Calculations on CdV₂O₄(OH)₂ (#62) (double counting: following, kelvin: 600) with r2SCAN+DMFT at 600 K, paramagnetic yield a largest long-time local moment (z component, paramagnetic DMFT) of 0.98 μ_B.

Calculations on LiCaMg₄Cr₄Si₅O₂₀(AsO₄) (#120) (double counting: following, kelvin: 600) with r2SCAN+DMFT at 600 K, paramagnetic yield a largest long-time local moment (z component, paramagnetic DMFT) of 2.90 μ_B and a highest DMFT-calculated instantaneous local moment along the quantization axis of 3.05 μ_B.